- Ru (P6$_3$/mmc), pair of substitutional aluminum (replacing ruthenium) and interstitial nitrogen atoms, 96-site supercell, 1.99 Å apart, sharing 2 host neighbours, N beside 5 Ru: PBEsol on rescaled r²SCAN geometries (remark: not checked against measurements; the interaction reaches far, so further shells and periodic images may matter) E$_b$ (positive if bound) 0.397 eV